Task: estimate the DD-r2SCANH with spin-orbit coupling result for cesium barium bromide (CsBaBr3) [Cmcm, orthorhombic].
Answer: theoretical band gap 7.34 eV

Q: What does r2SCAN+rVV10 give for Ag2ReCl6 [R-3]?
A: The volumetric mass density is 5.04 g/cm³, the energy above the convex hull of competing phases is -30 meV/atom and the E_coh per atom is 3.30 eV atom⁻¹.

Task: estimate the r2SCAN meta-GGA result for GeH2S3 [Cc, monoclinic].
Answer: theoretical band gap 3.15 eV

Q: What does DFT (PBE) give for erbium vanadium boride (ErV2B6) [P6/mmm, hexagonal]?
A: The formation enthalpy is -0.72 eV atom⁻¹.

Task: estimate the DFT (PBE) result for S3Sb2Ti5 [R-3m, rhombohedral] (ISPIN = 1).
Answer: volumetric mass density 5.55 g/cm³, E_coh per atom 5.11 eV atom⁻¹ and Fermi-level density of states 0.76 per eV per atom

Task: estimate the r2SCANh result for lanthanum scandium selenide (LaScSe3) [Pnma, orthorhombic].
Answer: theoretical Eg (direct) 0.71 eV, volumetric mass density 5.67 g/cm³ and energy above the convex hull of competing phases 32 meV/atom

Q: What does r2SCAN+rVV10 give for manganese vanadium oxide (MnVO3) [R-3, rhombohedral]?
A: The volumetric mass density is 4.98 g/cm³, the energy above the convex hull of competing phases is -4 meV/atom and the E_coh per atom is 5.84 eV atom⁻¹.

Task: estimate the r2SCAN+rVV10 result for thorium osmium chloride (Th2OsCl2) [P-3m1, trigonal].
Answer: formation enthalpy -1.50 eV atom⁻¹

Q: What does r2SCAN meta-GGA give for C2NZr3 [P6_3/mmc, hexagonal]?
A: The theoretical band gap is 0.00 eV.

Q: What does r2SCAN meta-GGA give for barium chromium neptunium oxide (Ba2CrNpO6) [P4/mmm, tetragonal]?
A: The theoretical Eg (direct) is 0.75 eV.

Task: estimate the r2SCAN with spin-orbit coupling result for K3LuI6 [C2].
Answer: VBM spin splitting (r2SCAN) 0.000 meV, Rashba parameter at the VBM (r2SCAN) 0.02 eV Å, CB-edge spin splitting Δc from r2SCAN 0.000 meV, CBM Rashba splitting parameter calculated with r²SCAN 0.01 eV Å and valley splitting Δv of the valence band edge at the r²SCAN level 0.000 meV

Q: What does r2SCAN meta-GGA give for NiTeI [P42/mmc]?
A: The formation enthalpy is -0.24 eV atom⁻¹.